Computed values

When AgGaS2 (silver gallium disulfide) (space group P3m1, #156) (uniaxial [11-20] strain of -1.5%) is calculated with DFT (r2SCAN), the hole effective mass (harmonic mean over directions) is 0.622 m_0, the energy relative to the unstrained structure is 0.711 meV per atom and the uniaxial stress σ (positive in tension) is -0.763 GPa.
When HfZrGe2O8 (space group Pm) is calculated with DFT (r2SCAN), the hole effective mass (harmonic mean over directions) is 2.369 m_0.
When C12H16NiO2S8 (space group P-1) (at 2 GPa) is calculated with OFR2 (remark: doubtful), the hole effective mass (harmonic mean over directions) is 1.519 m_0.
We ran HSE06+D3(BJ) on C18H8N4O2 (space group C2/m, #12) (uniaxial [100] strain of -1%) (remark: doubtful) and found that its hole effective mass (harmonic mean over directions) is 2.087 m_0.
We ran hybrid DFT (HSE06) on MgPb4SSe4 (space group I4/m, #87) (biaxially strained by +1% in the (001) plane) and found that its hole effective mass (harmonic mean over directions) is 0.219 m_0, its energy relative to the unstrained structure is 2.084 meV per atom and its average of the two in-plane principal stresses (tension taken as positive) is 1.221 GPa.
We ran DFT (r2SCAN) on Tl2CdPbS4 (thallium cadmium lead sulfide) (space group P4/nbm, #125) (remark: doubtful: the gap is so narrow that the bands may be inverted) and found that its hole effective mass (harmonic mean over directions) is 0.578 m_0.
When Rb2InBiBr6 (space group R3) is calculated with DFT-PBEsol, the hole effective mass (harmonic mean over directions) is 0.169 m_0.
We ran vdW-DF-C09 on LuZrSbO6 (space group P312) (remark: doubtful) and found that its hole effective mass (harmonic mean over directions) is 1.321 m_0.
When MgCN2 (magnesium carbodiimide) (space group R-3m, #166) is calculated with DFT-PBEsol, the hole effective mass (harmonic mean over directions) is 1.171 m_0.
We ran rSCAN on NaLiZnS2 (sodium lithium zinc sulfide) (space group P3m1, #156) (biaxially strained by -0.75% in the (0001) plane) and found that its hole effective mass (harmonic mean over directions) is 0.791 m_0, its energy relative to the unstrained structure is 0.851 meV per atom and its average of the two in-plane principal stresses (tension taken as positive) is -0.929 GPa.
We ran TM on CsInAs (cesium indium arsenide) (space group C2/m, #12) (remark: doubtful) and found that its hole effective mass (harmonic mean over directions) is 1.257 m_0.
We ran r2SCAN+D3(BJ) on C7H6Cl4N2O2 (space group Cc, #9) and found that its hole effective mass (harmonic mean over directions) is 5.506 m_0.